MoReTe4 (P-3m1) by rev-vdW-DF2 => a 3.586 Å, c 27.47 Å, density 8.605 g/cm3, average nearest-neighbor distance 2.719 Å
ScSnGeSbSe5 (P3m1) by DFT-r2SCAN => calculated direct band gap 0.812 eV
LaFeO3 (lanthanum iron oxide) (Pnma, orthorhombic), under biaxial strain of +0.75% in the (010) plane by DFT-PBEsol => longest Fe bond length in the first coordination shell 1.947 Å, relative change in the (010) interplanar spacing -0.631 %
CoAgCu2 (R3m, rhombohedral) by SevenNet-l3i5 (machine-learned potential) (remark: without LO-TO splitting) => maximum zone-center phonon frequency (no LO-TO splitting) 285 cm-1
Pb2SeTe (R-3m), +2% biaxial strain in the (0001) plane by GFN1-xTB (tight binding) => mean atomic volume 28.2 Å³ per atom
MnFeCoNi5 (Pmm2, orthorhombic), under biaxial strain of +2.4% in the (001) plane by DFT-PBEsol => DOS within ~0.2 eV of E_F 0.821 states/eV per atom, spin polarization ratio near the Fermi energy -16.96 %, largest atomic spin magnetic moment 3.136 μ_B, energy difference ΔE with respect to the unstrained lattice 9.330 meV per atom, average of the two in-plane principal stresses (tension taken as positive) 5.375 GPa
CuAlCl4 (cuprous tetrachloroaluminate) (P-42c, tetragonal), +1% [001] uniaxial strain, lateral dimensions fixed by DFT-PBEsol => energy difference ΔE with respect to the unstrained lattice 0.091 meV per atom, uniaxial stress σ (positive in tension) 0.274 GPa
ScZnAlO4 (R3m), -2% biaxial strain in the (0001) plane by MACE-MPA-0 (machine-learned potential) (remark: without LO-TO splitting) => maximum zone-center phonon frequency (no LO-TO splitting) 660 cm-1
chalcopyrite copper gallium ditelluride, using the CuAlTe2 cell parameters by PET-OMAD-S (machine-learned potential) => K_0 53 GPa; vs experiment: unstrained CuGaTe2 (chalcopyrite, I-42d): bulk modulus 44 GPa
InAlPSb (R3m) by r²SCAN0 => calculated E_gap 1.52 eV
ZrCrN2 (P-6m2) by MACE-MPA-0 (machine-learned potential) => mean atomic volume 10.5 Å³ per atom
La2Zr2O7 (Fd-3m), -1.6% uniaxial strain along [001] by SCAN => harmonic average of the effective mass of holes over crystal directions 0.834 m₀
SrCaMn2O5 (Pmmm) by WC => DOS within ~0.2 eV of E_F 0.131 states/eV per atom, spin polarization ratio near the Fermi energy 28.04 %, largest atomic spin magnetic moment 2.938 μ_B
kappa-phase Zr9Mo4Co by DFT-PBE => formation energy from the elements -0.13 eV per atom
cubic dirubidium sulfide, P = 1.5 GPa by DFT-PBE (remark: without LO-TO splitting) => maximum zone-center phonon frequency (no LO-TO splitting) 158 cm-1
Ba2CuS3 (P-6, hexagonal) by PBE+D3(BJ) => calculated E_gap 0.00 eV
Ti4C3N (Pm-3m, cubic) by DFT (LDA) => mean atomic volume 9.6 Å³ per atom
RuAg (P4/mmm, tetragonal) by DFT-PBEsol (remark: doubtful) => total magnetic moment per atom 0.08 Bohr magnetons per atom
BaSi (barium monosilicide) (Cmcm, orthorhombic) by PW91 => DOS within ~0.2 eV of E_F 0.333 states/eV per atom, mean Fermi speed 3.269 10⁵ m/s
CaPbZrTiO6 (Aem2) by DFT-PBEsol => formation energy from the elements -2.87 eV per atom
Ga3AlAs4 (Pm), +2% biaxial strain in the (001) plane by GFN1-xTB (tight binding) => energy difference ΔE with respect to the unstrained lattice 6.659 meV per atom, average of the two in-plane principal stresses (tension taken as positive) 2.190 GPa
ordered LiTa0.5Nb0.5O3 (C2, monoclinic), under biaxial strain of -1.5% in the (001) plane by MACE-MPA-0 (machine-learned potential) => energy difference ΔE with respect to the unstrained lattice 4.142 meV per atom, average of the two in-plane principal stresses (tension taken as positive) -3.607 GPa
BiSb3Se3Te3, freestanding sheet, biaxial strain ε_∥ = -1.2% by DFT-PBE => electron effective mass m* 0.11 m₀
ordered HfSi1.5Ge0.5C2 (R3m, rhombohedral), biaxially strained by +3% in the (0001) plane, cell otherwise fixed by rev-vdW-DF2 => DOS within ~0.2 eV of E_F 0.173 states/eV per atom, energy difference ΔE with respect to the unstrained lattice 26.36 meV per atom, average of the two in-plane principal stresses (tension taken as positive) 9.666 GPa
NdGeSi (Imma, orthorhombic), under biaxial strain of -3% in the (001) plane by DFT-PBE => total magnetic moment per atom 1.15 Bohr magnetons per atom
PtS (platinous sulfide) (P42/mmc, tetragonal), under biaxial strain of +1% in the (100) plane by PET-OMAD-S (machine-learned potential) => energy difference ΔE with respect to the unstrained lattice 2.901 meV per atom, average of the two in-plane principal stresses (tension taken as positive) 2.463 GPa
ordered TiSi0.75Ge0.25 (P2/m, monoclinic), biaxially strained by +2% in the (100) plane, cell otherwise fixed by PBEsol+SOC => DOS within ~0.2 eV of E_F 0.551 states/eV per atom
Sr3NbHf2O9 (P4/mmm, tetragonal), using the Sr3NbTi2O9 cell parameters by DFT-PBE => average nearest-neighbor distance 2.153 Å, mean distance between the hafnium site and the 6 closest atoms 1.998 Å
RuIr2VO8 (Cmm2, orthorhombic), using the RuIr2NbO8 cell parameters by DFT-PBE => total magnetic moment per atom 0.06 Bohr magnetons per atom
V2O5 (divanadium pentoxide), freestanding sheet, biaxial strain ε_∥ = +1.5% by DFT-PBE => calculated direct band gap 1.806 eV
GeBiSbTe4, sheet by DFT-PBE (remark: doubtful) => ionization energy 4.53 eV
PbTiBr6 (P312, trigonal) by r²SCAN+D3(BJ) => density 4.594 g/cm3, average nearest-neighbor distance 2.580 Å, a 7.034 Å, c 6.196 Å, mean distance between the titanium site and the 6 closest atoms 2.524 Å